Simulation summary

r²SCAN run on tetragonal Hf3RuCu2 (P4/mmm), neutral Hf vacancy (V(Hf)) (next to 8 Cu), simulation box of 24 atoms finished: average outward displacement of the defect's nearest neighbors = 0.089 Å, maximum change in position of a host atom = 0.181 Å
BEEF-vdW run on monoclinic Hf3ZrNi2Ge2Si2 (Cm) finished: density of states within about 0.4 eV of the Fermi energy = 0.502 states/eV per atom
HISS run on orthorhombic HfAs (Cmcm), (001) facet, film thickness 17.5 Å finished: density of states within about 0.2 eV of the Fermi energy = 0.217 states/eV per atom
DFT-LDA run on cubic CsNa2Bi (Fm-3m), (110) facet, film thickness 11.5 Å finished: CBM depth below vacuum = 2.56 eV